First-principles data

Task: estimate the DFT (r2SCAN) result for cubic Rb2KHoF6.
Answer: ρ 4.05 g/cm^3 and energy relative to competing phases 29 meV atom⁻¹

Q: What does rev-vdW-DF2 give for PdBr4 (No. 65)?
A: The ρ is 5.43 g/cm^3.

Task: estimate the DFT (r2SCAN) result for InIrF6 (No. 148).
Answer: ρ 6.58 g/cm^3, energy relative to competing phases 20 meV atom⁻¹ and cohesive energy 4.00 eV atom⁻¹

Q: What does DFT (r2SCAN) give for CdCO3 (No. 62)?
A: The ρ is 4.84 g/cm^3, the energy relative to competing phases is 34 meV atom⁻¹ and the cohesive energy is 4.92 eV atom⁻¹.
Experimentally, CdCO3 (otavite, R-3c) has a density of 5.03 g/cm³.

Task: estimate the r2SCAN+rVV10 result for TlC4Br (No. 71).
Answer: ρ 5.27 g/cm^3, energy relative to competing phases 24 meV atom⁻¹, cohesive energy 6.07 eV atom⁻¹ and Fermi-level density of states 0.00 per eV per atom

Q: What does r2SCAN+rVV10 give for Ba2ZrTiS6 (P63mc)?
A: The ρ is 4.18 g/cm^3, the energy relative to competing phases is 36 meV atom⁻¹ and the cohesive energy is 5.42 eV atom⁻¹.

Q: What does DFT (r2SCAN) give for NaCu3Te2 (No. 166)?
A: The ρ is 6.29 g/cm^3, the energy relative to competing phases is 55 meV atom⁻¹ and the cohesive energy is 3.17 eV atom⁻¹.

Q: What does DFT (r2SCAN) give for Mg2NiH6 (No. 225)?
A: The ρ is 2.94 g/cm^3, the energy relative to competing phases is 116 meV atom⁻¹, the cohesive energy is 2.57 eV atom⁻¹ and the Fermi-level density of states is 0.13 per eV per atom.

Q: What does r2SCAN+rVV10 give for Cs2AuBr (No. 123)?
A: The ρ is 5.94 g/cm^3, the energy relative to competing phases is 7 meV atom⁻¹ and the cohesive energy is 2.89 eV atom⁻¹.

Q: What does r2SCAN+D4 give for (S2F3)(AsF6) (No. 1)?
A: The ρ is 2.96 g/cm^3.

Q: What does DFT (PBE) give for BaSr5Sn3 (No. 44)?
A: The ρ is 3.87 g/cm^3, the energy relative to competing phases is 49 meV atom⁻¹ and the cohesive energy is 2.75 eV atom⁻¹.

Q: What does r2SCAN+rVV10 give for TlCdCl3 (Pm-3m)?
A: The ρ is 5.16 g/cm^3, the energy relative to competing phases is 55 meV atom⁻¹ and the cohesive energy is 2.85 eV atom⁻¹.
Measurements on TlCdCl3 (phase not stated) find a density of 5.31 g/cm³.